First-principles data

* Zn3Sn2P4Te [F222, no. 22]: r2SCAN+rVV10 formation energy -0.31 eV per atom